When the etch step (*O)(*Si)(*SiH)SiF + HF(g) → (*Si)(*SiH)SiF2···*OH (HF adding across the Si-O back bond; O inserted in one of its back bonds) on Si(100)-(2×1), with one H on each dimer atom (1.18 nm² cell) is calculated with HSE06-D3(BJ)//r2SCAN+rVV10 with a CCSD(T) cluster correction (remark: not checked against measurements), the adsorption energy ΔE_ads of the unreacted species (more negative = more strongly bound) is -0.33 eV and the reaction energy ΔE_r (product relative to isolated reactants) is 0.59 eV.